First-principles data

* ordered CoNiGe0.5Si1.5 (Pm): r²SCAN density of electronic states g(E) within roughly 0.2 eV on either side of the Fermi level 0.333 states/eV per atom
* NaLiSbNbS6 (R3): PET-OMAD-S (machine-learned potential) volume per atom 24 Å³/atom
* Nb3MoS8 (R3m): GFN1-xTB (tight binding) calculated bandgap 0.0 eV
* ordered Ta0.5Nb0.5O2 (P2_1/c), -1.5% biaxial strain in the (010) plane: r²SCAN density of electronic states g(E) within roughly 0.4 eV on either side of the Fermi level 0.366 states/eV per atom, strain energy per atom 4.640 meV atom⁻¹, average of the two in-plane principal stresses (tension taken as positive) -4.349 GPa
* La2YAlO6 (P4/mmm): GGA-PBEsol E_f -3.2 eV atom⁻¹
* K5NBr2 (P4/mmm): revPBE (remark: doubtful) density of electronic states g(E) within roughly 0.2 eV on either side of the Fermi level 0.187 states/eV per atom
* Hf2ZrS6 (C2/m), -1.5% biaxial strain in the (001) plane: PBE+D3(BJ) m_h* (harmonic average over directions) 0.615 m0, strain energy per atom 5.450 meV atom⁻¹, average of the two in-plane principal stresses (tension taken as positive) -2.660 GPa
* NbMoN2 (P-3m1), +1% biaxial strain in the (10-10) plane: PET-MAD-S 1.6 (machine-learned potential) volume per atom 11 Å³/atom
* Ga3Al3N4As2 (Pmm2): BLYP volume per atom 15 Å³/atom
* InGa2As2Sb (P3m1): MACE-MPA-0 (machine-learned potential) G_Hill 20.01 GPa, Hill Young's modulus E_H 52.39 GPa, stiffness matrix element C11 73.10 GPa, stiffness matrix element C12 29.77 GPa, stiffness matrix element C13 28.67 GPa, stiffness matrix element C33 93.10 GPa
* tetragonal perovskite SrSnO3: GGA-PBE volumetric mass density 6.159 g/cm³, mean distance to the closest neighbouring atom 2.186 Å, lattice constant a 5.735 Å, ⟨d_NN⟩ (Sn site, 6-fold coordination) 2.082 Å; vs lab value: SrSnO3 (orthorhombic, Pnma): density = 6.56 g/cm³ (powder, X-ray density)
* TlAlPAs (P3m1): GGA-PBE volume per atom 26 Å³/atom